DFT results

Task: estimate the RPA@r²SCAN result for MgZnSiAl2 in I4mm.
Answer: heat of formation 0.03 eV per atom

Q: What does AM05 give for Pb2Sn2STe3 in Pmmm?
A: The heat of formation is -0.31 eV per atom.

Task: estimate the DFT (PBEsol) result for Ga2Al2Te5Se in P1.
Answer: heat of formation -0.38 eV per atom

Task: estimate the DFT (r2SCAN) result for WIr2Co in Ama2.
Answer: heat of formation -0.19 eV per atom

Q: What does DFT (PBEsol) give for Rh5Ni3 in I-4m2?
A: The heat of formation is 0.06 eV per atom.

Q: What does PET-OMat-S (machine-learned potential) give for Ga4In3N7 in R3m?
A: The heat of formation is 0.14 eV per atom.

Q: What does SevenNet-l3i5+D3(BJ) (machine-learned potential) give for HfS2O6 in P-3m1?
A: The heat of formation is -1.99 eV per atom.

Q: What does BEEF-vdW give for Li2CdSiS2Se2 in Pm?
A: The heat of formation is -0.95 eV per atom.

Q: What does optB86b-vdW give for Ni12SnSi3 in P4/mmm (remark: doubtful: it includes the strain energy of another functional's geometry)?
A: The heat of formation is -0.39 eV per atom.

Task: estimate the DFT (r2SCAN) result for Ga6AlAsSb6 in R3m.
Answer: heat of formation -0.25 eV per atom

Q: What does DFT (r2SCAN) give for HfIr6Ge6 in P6/mmm?
A: The heat of formation is -0.22 eV per atom.

Q: What does DFT-LDA give for AgIn in Pm-3m?
A: The heat of formation is 0.04 eV per atom.

Task: estimate the DFT (PBEsol) result for Zr6TiV3Ag2 in Cmmm (remark: doubtful).
Answer: heat of formation 0.06 eV per atom

Task: estimate the OFR2 result for ScTiFe2 in P4/mmm.
Answer: heat of formation -0.21 eV per atom

Task: estimate the MACE-MPA-0 (machine-learned potential) result for ZrHfO4 in R-3m.
Answer: heat of formation -3.55 eV per atom

Task: estimate the DFT (PBEsol) result for Pt2FeCo in Imm2.
Answer: heat of formation -0.02 eV per atom

Q: What does hybrid DFT (HSE06) give for Hg3STe2 in Imm2 (remark: doubtful: it includes the strain energy of another functional's geometry)?
A: The heat of formation is -0.23 eV per atom.

Task: estimate the vdW-DF-cx result for Ti2Ir5Mn in Amm2 (remark: doubtful: it includes the strain energy of another functional's geometry).
Answer: heat of formation -0.61 eV per atom

Q: What does rVV10 give for MnFe4Co2Ni in I4/mmm?
A: The heat of formation is 0.05 eV per atom.

Q: What does DFT (r2SCAN) give for SrCaMoO5 in P1?
A: The heat of formation is -2.81 eV per atom.

Task: estimate the r²SCAN+SOC result for BaIrRh2In4 in R-3m (remark: doubtful: it includes the strain energy of another functional's geometry).
Answer: heat of formation -0.41 eV per atom

Task: estimate the DFT-LDA result for Pb2CdSnTe4 in Imma (Imma atomic arrangement with 46% mixed pairs) (remark: doubtful: it includes the strain energy of another functional's geometry).
Answer: heat of formation -0.30 eV per atom

Task: estimate the r²SCAN+D3(BJ) result for HfZr2S3Se3 in R3.
Answer: heat of formation -1.72 eV per atom

Task: estimate the DFT-LDA result for PtCu8 in I4/mmm (remark: doubtful: it includes the strain energy of another functional's geometry).
Answer: heat of formation -0.04 eV per atom